Compound & Case & Method & Remark & Result \\
\hline
alpha-cristobalite SiO$_2$ (101) surface, single silanol coverage 4.9 /nm² & reaction O-SiHMe2* + O3 → O-SiHMe(OOOMe)* (oxidant's insertion; following O-H* + SiH2Me2 → O-SiHMe2* + H2; the grafted Si is bonded to one O of the surface), A = 1.63 nm² per surface cell & r2SCAN+rVV10 & - & ΔE$_{ZPE}$ of adsorption, prior to reaction 0.03 eV \\
hydroxylated HfO$_2$($\bar{1}$11) of the monoclinic phase, with 2.3 terminal and 2.3 bridging OH groups and 2.3 H$_2$O per nm² & reaction O-H* + MoO2Cl2 → O-MoO2Cl* + HCl (first ligand exchange), in-plane supercell area of 1.31 nm² & r2SCAN+rVV10 & includes a rearrangement of the surface; other bonds change too & ΔE$_{ZPE}$ for reactant adsorption before reaction 0.03 eV \\
(0001) surface of fluorinated α-Al$_2$O$_3$, 10.2 F atoms/nm² & ligand transfer F* + Sn(acac)2 → acac* + SnF(acac), which hands acac to a top Al atom (originally bonded to 2 O and 2 F), surface area of 1.37 nm² per cell & r2SCAN+rVV10 & the starting site has a lower form & zero-point vibrational energy correction to the adsorption energy before reaction 0 eV; difference in zero-point vibrational energy between the separated products and the separated reactants 0.00 eV \\
hydroxylated β-Ga$_2$O$_3$(010) bearing 5.8 terminal and 5.8 bridging OH groups per nm² & reaction O-H* + SiCl4 → O-SiCl3* + HCl (first ligand exchange), in-plane supercell area of 1.37 nm² & r2SCAN+rVV10 & includes a rearrangement of the surface; other bonds change too & ΔE$_{ZPE}$ for reactant adsorption before reaction 0.10 eV \\